Computed values

* ordered HgTe$_{0.5}$Se$_{0.5}$ (space group #31): HSE06+D3(BJ) volume 28.7 Å³ per atom